Simulation summary

Within transition-state theory on optB88-vdW//r2SCAN+rVV10, bis(acetylacetonato)dioxomolybdenum adsorbed on a full inhibitor layer of aniline (bound by aniline → C6H6N* + ½ H2; 2.0 per nm²), less one molecule per cell, on bare (110) face of tungsten (cell footprint 1.48 nm², gas pressure set to 10 Pa) (remark: not checked against measurements; with estimated vibrations) is found to have a log10 θ_eq of the intact molecule at 250 °C, neglecting reactions of 0.0.

Within DFT-r2SCAN, Y_Ge in GeSi3 (space group P-4m2, No. 115) (alloy with an ordered atomic arrangement) is found to have a r_min(Y–Si), charge state q = 0 of 2.75 Å, an off-center displacement of Y (charge state 0) of 0.92 Å, a r_min(Y–Si), charge state q = -1 of 2.77 Å and an off-center displacement of Y (charge state -1) of 0.96 Å.

Within ωB97M-V//ωB97X-D3(BJ), the gas-phase dissociative ionization e⁻ + Hf(OMe)4(NHMe2) → Hf(OMe)3(NHMe2) + OCH3⁺ (rearranged) + 2 e⁻ (remark: not checked against measurements) is found to have a thermochemical threshold at 0 K of 12.33 eV.

An O atom (bonded to 3 In and 1 Ga at 1.91 to 2.33 Å) in InGaZnO4 with an amorphous structure (quenched sample no. 6, free of defects) was studied in LAK on r2SCAN geometries (remark: such values missed their lab check; a learned potential made the glass), where its C_Q(¹⁷O) equals 2.41 MHz.

The reaction Ru(EtCp)2 → C14H17Ru* + H* (by C-H scission; Ru(EtCp)2 = bis(ethylcyclopentadienyl)ruthenium) at a full inhibitor layer of 2,2,6,6-tetramethyl-3,5-heptanedione (enol) (bound by Hthd → C11H19O2* + ½ H2; 1.3 per nm²), less one molecule per cell, on bare (111) face of copper (cell footprint 1.48 nm², gas pressure set to 10 Pa) was studied in transition-state theory on rev-vdW-DF2//r2SCAN+rVV10 (remark: not checked against measurements; an unconfirmed saddle; assumes that the H is carried off; no path to this product was searched; the inhibitors move aside, over an unknown barrier; with estimated vibrations), where its base-10 logarithm of the per-site net rate in s⁻¹ at 150 °C, assuming no competing reactions equals -7.1, its base-10 logarithm of the per-site net rate in s⁻¹ at 250 °C, assuming no competing reactions equals -5.8 and its base-10 logarithm of the per-site net rate in s⁻¹ at 350 °C, assuming no competing reactions equals -5.0.

the gas-phase reaction Pt(hfac)2 → Pt(hfac) + hfac (hfac: hexafluoroacetylacetonato) was studied in r2SCAN-D4//PBE0-D3(BJ) (remark: not checked against measurements), where its ΔH_diss(298 K) of the bond equals 493.8 kJ mol⁻¹.

Within optB88-vdW//rev-vdW-DF2, Mo(NH)Br3* decomposition to Mo(NH)Br2* + Br* over Mo/N-terminated β-Mo2N(001) (remark: this method puts whole depositions too far uphill; the program warned about an electronic state) is found to have a ΔE_rxn (species adsorbed separately) of -0.02 eV.

O_As in AsGa (charge state +1, free-carrier scattering neglected, defect concentration 1 × 10²⁰ cm⁻³) was studied in HSE06 (partly with r2SCAN force constants) + T-matrix and Boltzmann transport (remark: the same calculation in r2SCAN missed its lab check on dopants that give free carriers), where its mean rate of pure mass-difference scattering of phonons by defects at 0.5 THz equals 0.0072 ns⁻¹, its mean rate of pure mass-difference scattering of phonons by defects at 1 THz equals 0.12 ns⁻¹, its mean rate of pure mass-difference scattering of phonons by defects at 1.5 THz equals 0.70 ns⁻¹, its mean rate of pure mass-difference scattering of phonons by defects at 2 THz equals 3.6 ns⁻¹, its mean rate of pure mass-difference scattering of phonons by defects at 3 THz equals 20 ns⁻¹ and its mean rate of pure mass-difference scattering of phonons by defects at 4 THz equals 6.6 ns⁻¹.

the gas-phase EI fragmentation Fe(OH) + e⁻ → [OH]⁺ + Fe + 2e⁻ was studied in ωB97M-V//ωB97X-D3(BJ) (remark: not checked against measurements; a ground state's spin is unsure), where its thermochemical threshold at 0 K equals 16.20 eV.

Within r2SCAN + transition-state theory with r2SCAN vibrations, the Cu adatom on Al-terminated C2/m CuAl(11-1) (top atoms shifted to the lowest form found in the cut's own cell, cell with β = 125°) (remark: this method missed its lab check on pure metals' adatoms; another, rearranged cut of this plane is lower; this form of the face wouldn't be stable in equilibrium) is found to have a base-10 logarithm of the defect diffusion coefficient (cm²/s) parallel to [1-10] at 300 °C of -10.7, a log10 of the surface-layer thickness–diffusivity product for mass transport (δD, cm^3 s^-1), 100 °C, along [1-10], at exact stoichiometry of -29.0, a log10 of the surface-layer thickness–diffusivity product for mass transport (δD, cm^3 s^-1), 300 °C, along [1-10], at exact stoichiometry of -22.4 and a log10 of the surface-layer thickness–diffusivity product for mass transport (δD, cm^3 s^-1), 400 °C, along [1-10], at exact stoichiometry of -20.5.

The reaction Ge2H6(g) + H* → GeH3* + GeH4(g) (exchange with a surface group; the molecule's Ge atom gives one of its own H atoms to the leaving group, and takes the surface's) at a surface Ge atom on hydrogen-covered germanium (111) surface (periodic surface cell, 1.25 nm²) was studied in ωB97M-V//r2SCAN+rVV10 with a CCSD(T) cluster correction (remark: not checked against measurements), where its adsorption energy prior to reaction, negative for binding equals -0.29 eV, its net reaction energy including product desorption, from separated reactants to separated products equals -0.35 eV, its product-complex energy relative to the separated reactants (products adsorbed, not yet desorbed) equals -0.52 eV and its energy cost of desorbing the gaseous product from the surface equals 0.18 eV.

Within PBEsol on r2SCAN geometries, Na diffusion by exchange with a vacancy in Ta (space group Im-3m, No. 229) (on the Ta sublattice, in a pair with one Ta vacancy) (remark: not checked against measurements) is found to have a migration barrier in all three dimensions of 0.87 eV, a highest transition-state energy among the impurity hops, referenced to the ground-state impurity–vacancy complex of 0.17 eV and a binding energy of the solute–vacancy pair (positive values mean binding) of 0.61 eV.

Within PBE0-D3(BJ)/SMD//B3LYP-D4, the solution-phase reaction H2SO4 + Si(OH)4 → H2O + Si(OH)3(OS(O)2(OH)) with water as the solvent (un-ionized molecules at 1 M in pure water, without explicit solvation) (remark: checked against only a few measurements) is found to have a ΔG of reaction (25 °C) of 14.3 kJ mol⁻¹.

Within transition-state theory on ωB97M-V//r2SCAN+rVV10, MoO2Cl2 adsorbed on a full inhibitor layer of ethanol (bound by EtOH + OH* → C2H5O* + H2O; 4.1 per nm²), less one molecule per cell, on non-crystalline TiO2 with 4.1 surface OH groups per square nanometer (cell footprint 1.46 nm², gas pressure set to 10 Pa) (remark: not checked against measurements; one patch of a glass that a learned potential made; with estimated vibrations) is found to have a log10 θ_eq of the intact molecule at 400 °C, neglecting reactions of -3.7.

Within r2SCAN-D4//ωB97X-D3(BJ), the gas-phase dissociation InCpCl2 → InCl2 + Cp (remark: not checked against measurements) is found to have a dissociation energy at 0 K of 2.05 eV.

zinc blende GaN with Ca on 4.17% of the cation sites and Hf on 4.17% of the cation sites (stress-free, one quasi-random Ga44Ca2Hf2N48 cell) was studied in DFT-r2SCAN (remark: not checked against measurements), where its energy relative to the wurtzite-type (B4) structure equals 34.4 meV per formula unit.